{"compound": "gaseous ZnC7H14O2 in the saturated vapor over solid Zn4(C5H9O2)4(Et)4 (C5H9O2 has SMILES [O-]CC1CCCO1)", "system": "molecular crystal, space group I41/a, 2 formula units per primitive cell", "method": "r2SCAN+rVV10//rev-vdW-DF2", "remark": "the same calculation in rev-vdW-DF2 missed its lab check on differences between like compounds; melting and decomposition are ignored", "mole fraction x at the 1 Torr vapor-pressure temperature": 0.65}
{"compound": "gaseous HfC10H27N3Si in the saturated vapor over solid Hf2(C6H15NSi)2(NMe2)4 (C6H15NSi has SMILES CC(C)(C)[Si](C)(C)[N-2])", "system": "molecular crystal, space group P21/c, Z = 2 in the primitive cell", "method": "rev-vdW-DF2", "remark": "this method missed its lab check on differences between like compounds; melting and decomposition are ignored; this method overstates metal-organics' vapor pressures, on average over tenfold; this functional's sublimation energies depend on the pseudopotentials", "mole fraction x at the 1 Torr vapor-pressure temperature": 1.4e-25}
{"compound": "gaseous Ga2(C5H10N)2(Me)4 in the saturated vapor over solid Ga2(C5H10N)2(Me)4 (C5H10N has SMILES [NH-]C1CCCC1)", "system": "molecular crystal, space group P21, hypothetical packing copied from the Al analogue", "method": "r2SCAN+rVV10//rev-vdW-DF2", "remark": "the same calculation in rev-vdW-DF2 missed its lab check on differences between like compounds; melting and decomposition are ignored", "mole fraction x at the 1 Torr vapor-pressure temperature": 1}
{"compound": "gaseous Zr2(thd)2(OiPr)6 in the saturated vapor over solid Zr2(thd)2(OiPr)6", "system": "ordered model of a disordered molecular crystal, space group P-1, Z = 1 (primitive cell)", "method": "rev-vdW-DF2", "remark": "this method missed its lab check on differences between like compounds; melting and decomposition are ignored; this method overstates metal-organics' vapor pressures, on average over tenfold; a very soft mode may overstate the entropy and pressure; this functional's sublimation energies depend on the pseudopotentials", "mole fraction x at the 1 Torr vapor-pressure temperature": 0.069}